DFT results

1. Pt5Se9Te in P1, Fe substituting for Pt (site 5 of 5), 1 in 10: r²SCAN (remark: doubtful: it includes the strain energy of another functional's geometry) substitutional energy 0.91 eV
2. Ba4Ge2O in No. 11, Al-on-Ge substitution (site 1 of 2), 1 in every 8 substituted: PET-OMAD-S (machine-learned potential) substitutional energy 1.09 eV
3. Sr8Sb5Te in I-4, Ba substituting for Sr (site 1 of 2), 1 in 16: GGA-PBEsol substitutional energy 0.03 eV
4. Ni6CuGe in No. 187, Pt-on-Ni substitution (site 1 of 2), 1 in every 18 substituted: MS-PBEl (remark: doubtful: it includes the strain energy of another functional's geometry) substitutional energy -0.20 eV
5. Cr4CoGaS8 in No. 216, Bi-on-S substitution (next to 1 Co and 3 Cr), 1 in every 32 substituted: r²SCAN substitutional energy 2.61 eV
6. CaTi2O4 in Cmcm, Ta substituting for Ti, 1 in 12: r²SCAN substitutional energy 2.24 eV
7. Ca3BPO3 in No. 194, Ni-on-B substitution, 1 in every 6 substituted: AM05 (remark: doubtful: it includes the strain energy of another functional's geometry) substitutional energy 6.85 eV
8. Ta4W3 in R-3m, Nb substituting for Ta (next to 5 Ta and 3 W), 1 in 16: PET-OMat-S (machine-learned potential) substitutional energy 0.01 eV
9. orthorhombic lanthanum gallium oxide in No. 62, C-on-O substitution (site 1 of 2), 1 in every 24 substituted: r2SCAN+rVV10 substitutional energy 8.42 eV
10. hexagonal titanium diboride, Li-on-Ti substitution, 1 in every 8 substituted: r2SCAN+SOC substitutional energy 3.44 eV
11. Hf2Ti2S5Se3 in No. 156, Nb-on-Hf substitution (site 1 of 2), 1 in every 8 substituted: rVV10 substitutional energy 1.62 eV
12. SrCa7 in No. 225, Zr-on-Sr substitution, 1 in every 4 substituted: HSE substitutional energy 1.92 eV
13. HfGe3O8 in No. 12, Ga-on-Ge substitution (site 2 of 2), 1 in every 9 substituted: PET-OMat-S (machine-learned potential) substitutional energy 0.87 eV
14. Hf3Ge2 in No. 127, Co-on-Hf substitution (4-fold site), 1 in every 18 substituted: BEEF-vdW (remark: doubtful: it includes the strain energy of another functional's geometry) substitutional energy 1.57 eV
15. orthorhombic MgGeN2 in Pna21, Sn substituting for Ge, 1 in 8: DFT-LDA (remark: doubtful: it includes the strain energy of another functional's geometry) substitutional energy 1.24 eV
16. ZrMoSeTe3 in P3m1, Sb substituting for Te (site 3 of 3), 1 in 12: r2SCAN+SOC (remark: doubtful: it includes the strain energy of another functional's geometry) substitutional energy 1.46 eV